Simulation summary

MgPb₂Se₃ (P3̄m1), neutral selenium vacancy defect (site 3 of 4), 48-atom cell, from the pure elements by DFT (LDA) (remark: doubtful: it includes the strain energy of another functional's geometry) → ΔEf 2.33 eV
W2SSe3 (Pmm2), neutral W vacancy (site 3 of 4), 24-atom cell, from the pure elements by r2SCAN+rVV10 → ΔEf 5.57 eV
B₄Ir₄La (P4₂/n), neutral iridium vacancy defect, 36-atom cell, from the pure elements by DFT-PBEsol → ΔEf 2.59 eV
BaFeAl3 (Pm-3m), neutral C interstitial, 35-atom cell, from the pure elements by DFT-r2SCAN → ΔEf 1.36 eV
In₄LaScY₂ (R3̄m), neutral scandium vacancy defect, 32-atom cell, from the pure elements by DFT-r2SCAN → ΔEf 1.23 eV
Al₄As₇In₄P (R3m), neutral aluminum vacancy defect (site 3 of 4), 48-atom cell, from the pure elements by DFT-PBEsol (remark: doubtful) → ΔEf 3.05 eV
Al₄AsGa₄P₇ (P1), neutral hydrogen interstitial, 32-atom cell, from the pure elements by r2SCAN+rVV10 (remark: doubtful: it includes the strain energy of another functional's geometry) → ΔEf 1.98 eV
TiTaAl2 (P4/mmm), neutral Ta vacancy, 32-atom cell, from the pure elements by DFT-HSE06 (remark: doubtful: it includes the strain energy of another functional's geometry) → ΔEf 1.49 eV
B₂CaCo₃ (P6/mmm), neutral carbon interstitial, 36-atom cell, from the pure elements by PET-OMat-S (machine-learned potential) → ΔEf 1.71 eV
RhRuTe₄ (P2₁/c), neutral rhodium-on-ruthenium antisite defect, 24-atom cell, from the pure elements by DFT-PBEsol → ΔEf -0.20 eV
Ru6GeSi5 (Pmmm), neutral Si vacancy (site 1 of 3), 24-atom cell, from the pure elements by DFT-PBEsol → ΔEf 2.00 eV
InGa5AlAs7 (R3m), neutral Ga vacancy (site 1 of 5), 42-atom cell, from the pure elements by AM05 (remark: doubtful: it includes the strain energy of another functional's geometry) → ΔEf 3.43 eV
Ag₄Ti₃ (I4/mmm), neutral titanium vacancy defect (next to 6 Ag and 8 Ti), 35-atom cell, Ag-rich by DFT-PBEsol → ΔEf 2.64 eV
Ge₂TaTi₂Zr (P4mm), neutral titanium vacancy defect, 24-atom cell, from the pure elements by DFT-PBEsol → ΔEf 1.97 eV
CaNi₃O₄ (Pm3̄n), neutral nickel vacancy defect, 32-atom cell, from the pure elements by DFT-PBEsol (remark: doubtful) → ΔEf 1.71 eV
Cs₃PS₃ (R3m), neutral lithium interstitial, 56-atom cell, from the pure elements by PET-OMat-S (machine-learned potential) → ΔEf 0.18 eV